First-principles data

Task: estimate the revPBE result for Sn2HfTiO6 (Amm2) (uniaxial strain ∥ [001]: +2.4%).
Answer: conduction-band effective mass 1.03 m₀

Task: estimate the LDA result for GeGa2Te4 (R-3m) (remark: without LO-TO splitting).
Answer: highest Γ-point phonon frequency 187 cm-1

Task: estimate the SevenNet-0 (machine-learned potential) result for hafnium indium carbide MAX phase (uniaxial strain ∥ [1-100]: -1.2%).
Answer: E(ε) − E(0) 1.159 meV per atom and longitudinal stress in uniaxial tension (+) or compression (−) -1.736 GPa

Q: What does PBEsol give for Mg5ZnO6 (P31m) (under +2.25% shear between [11-20] and [0001])?
A: The direction-averaged hole mass mh (harmonic mean) is 1.032 m₀.

Q: What does MACE-MPA-0+D3(BJ) (machine-learned potential) give for HfSi5N8 (R-3m)?
A: The arithmetic mean of the Voigt and Reuss shear moduli is 216.5 GPa, the E_Hill is 518.0 GPa, the elastic constant C11 is 591.6 GPa, the elastic constant C12 is 139.0 GPa, the elastic constant C13 is 120.4 GPa and the elastic constant C33 is 615.1 GPa.

Task: estimate the PBEsol result for Zr2SiGeO8 (Pmmm) (-1% biaxial strain in the (010) plane).
Answer: volume 10.7 Å³/atom

Task: estimate the PBEsol result for PtPdSe4 (P2_1/c) (uniaxial strain ∥ [001]: +0.8%).
Answer: E(ε) − E(0) 0.734 meV per atom and longitudinal stress in uniaxial tension (+) or compression (−) 1.396 GPa

Task: estimate the SevenNet-0 (machine-learned potential) result for a freestanding sheet of GeO (germanium monoxide) (remark: without LO-TO splitting).
Answer: highest Γ-point phonon frequency 441 cm-1

Task: estimate the PBE result for Au3Cu3Sn2 (P-6m2) (under biaxial strain of +2% in the (0001) plane, other dimensions fixed).
Answer: computed VBM–CBM gap 0.00 eV

Task: estimate the LDA result for WMoSe2Te2 (P-6m2).
Answer: lowest optical phonon frequency at Γ (imaginary shown as negative) 30.26 cm-1

Task: estimate the r2SCAN result for ScAlN2 (P4/mmm) (-1.6% equibiaxial strain in (110)).
Answer: volume 9.8 Å³/atom

Q: What does LDA give for GaAlN2 (Pmn2_1)?
A: The E_form is -1.28 eV/atom.

Q: What does PBEsol give for Cs3AlO3 (P2_1/c)?
A: The lattice parameter a is 7.798 Å, the b lattice parameter is 12.83 Å, the lattice constant c is 7.085 Å, the ρ is 4.855 g/cm^3, the mean distance to the closest neighbouring atom is 2.243 Å and the angle β between the conventional lattice vectors a and c is 113.9 deg.

Q: What does SevenNet-l3i5 (machine-learned potential) give for Ga5P4As (R3m)?
A: The bulk modulus K is 69 GPa.

Q: What does PBEsol give for Hf2TaC3 (P-3m1)?
A: The ρλ along the c-axis is 13.75 10⁻¹⁶ Ω m².

Q: What does PET-OMat-S (machine-learned potential) give for Cr2AlO4 (I4_1/amd) (remark: doubtful)?
A: The bulk modulus K is 238 GPa.

Task: estimate the RPBE result for TiC (P63mc).
Answer: D(E) averaged from about 0.2 eV below to about 0.2 eV above EF 0.121 states/eV per atom

Task: estimate the PBEsol result for AlNb3 (Fm-3m).
Answer: volume 17.1 Å³/atom

Q: What does GFN1-xTB (tight binding) give for Si4CGe3 (Pm) (+1.2% uniaxial strain along [001])?
A: The computed VBM–CBM gap is 0.00 eV.

Task: estimate the LDA result for In8P3As2Sb3 (Pm) (under biaxial strain of +3% in the (100) plane, other dimensions fixed).
Answer: computed VBM–CBM gap 0.00 eV

Task: estimate the r2SCAN result for ZrSi3C2Ge2 (Pm).
Answer: volume 16.4 Å³/atom

Task: estimate the rev-vdW-DF2 result for InBN2 (P-6m2).
Answer: ρ 4.409 g/cm^3, mean distance to the closest neighbouring atom 1.878 Å, lattice parameter a 3.254 Å, lattice constant c 6.312 Å and mean distance d_avg of the 3 nearest atoms from the In site 1.878 Å

Task: estimate the LDA result for NiCu5 (C2/m).
Answer: volume 10.8 Å³/atom

Q: What does PBE give for HfTa (P4/mmm)?
A: The D(E) averaged from about 0.2 eV below to about 0.2 eV above EF is 1.389 states/eV per atom and the average vF is 4.284 10⁵ m/s.